{"formula": "Al₂LaO₆Y", "sg": "P4/mmm", "xc": "DFT-PBEsol", "remark": "doubtful", "hole mass (harmonic mean over directions) [m_e]": 0.834}
{"formula": "Co₃Fe₅", "sg": "Im3̄m", "case": "biaxially strained by -3% in the (111) plane", "xc": "DFT-PBEsol", "volume [Å³/atom]": 10.6}
{"formula": "Mn3Fe3Cd2", "sg": "P-6m2", "xc": "PET-OMat-S (machine-learned potential)", "shear modulus (Hill average) [GPa]": 28.30, "Young's modulus (Hill average) [GPa]": 74.93, "elastic constant C11 [GPa]": 104.1, "elastic constant C12 [GPa]": 63.18, "elastic constant C13 [GPa]": 38.12, "elastic constant C33 [GPa]": 152.4}
{"formula": "AlInNSb", "sg": "R3m", "case": "at the lattice parameters of InGaNSb", "xc": "revPBE+D3", "density of states within about 0.2 eV of the Fermi level [states/eV per atom]": 0.246}
{"formula": "Ge₃N₈Si₂Sn", "sg": "Pm", "case": "biaxially strained by +1% in the (001) plane", "xc": "MACE-MPA-0 (machine-learned potential)", "volume [Å³/atom]": 12.7}
{"formula": "HfMoN₂", "sg": "P6̄m2", "case": "at a pressure of 5 GPa", "xc": "rev-vdW-DF2", "computed band gap [eV]": 0.00}
{"formula": "platinum disulfide", "sg": "P3̄m1", "xc": "PBE+D3(BJ)", "bulk modulus [GPa]": 61}
{"formula": "Li2TiF6", "sg": "P42/mnm", "case": "-1% uniaxial strain along [100]", "xc": "B3LYP", "computed band gap [eV]": 6.82}